Calculated properties

## gas-phase ligand exchange Ru(C2H5)Cp(CO)2 + SiH2Cl2 → RuHCp(CO)2 + SiHCl2CH2CH3
transition-state theory with Eckart tunneling on PW6B95-D3(BJ)//ωB97X-D3(BJ) results
remark: not checked against measurements; part of the path wasn't followed, so the barrier may be higher
log10 rate constant (cm3 molecule-1 s-1, 100 °C, high-P limit): -39.2
log10 rate constant (cm3 molecule-1 s-1, 200 °C, high-P limit): -34.3
log10 rate constant (cm3 molecule-1 s-1, 300 °C, high-P limit): -31.0
log10 rate constant (cm3 molecule-1 s-1, 400 °C, high-P limit): -28.7

## gas-phase silylation reaction GeH₄ + SiH₄ → GeH₃SiH₃ + H₂
transition-state theory with Eckart tunneling on PBE0-D3(BJ)//ωB97X-D3(BJ) results
remark: not checked against measurements
log10 rate constant (cm3 molecule-1 s-1, 100 °C, high-P limit): -47.7
log10 rate constant (cm3 molecule-1 s-1, 200 °C, high-P limit): -40.3
log10 rate constant (cm3 molecule-1 s-1, 300 °C, high-P limit): -35.3
log10 rate constant (cm3 molecule-1 s-1, 400 °C, high-P limit): -31.6

## SiCl₄ + SiH₄ → SiHCl₃ + SiH₃Cl (gas-phase ligand exchange)
transition-state theory with Eckart tunneling on PBE0-D3(BJ)//ωB97X-D3(BJ) results
remark: not checked against measurements
log10 rate constant (cm3 molecule-1 s-1, 100 °C, high-P limit): -37.0
log10 rate constant (cm3 molecule-1 s-1, 200 °C, high-P limit): -31.9
log10 rate constant (cm3 molecule-1 s-1, 300 °C, high-P limit): -28.5
log10 rate constant (cm3 molecule-1 s-1, 400 °C, high-P limit): -26.2

## MoOF₄ + AlH(CH₃)₂ → MoH(O)F₃ + Al(CH₃)₂F (gas-phase ligand exchange)
transition-state theory with Eckart tunneling on ωB97M-V//ωB97X-D3(BJ) (ωB97X-V for some structures) results
remark: not checked against measurements; in ωB97M-V at 300 °C it's limited by collisions, so only an upper bound; overstated, as the saddle lies below the reactants
log10 rate constant (cm3 molecule-1 s-1, 100 °C, high-P limit): -9.5
log10 rate constant (cm3 molecule-1 s-1, 200 °C, high-P limit): -9.4
log10 rate constant (cm3 molecule-1 s-1, 300 °C, high-P limit): -9.4
log10 rate constant (cm3 molecule-1 s-1, 400 °C, high-P limit): -9.4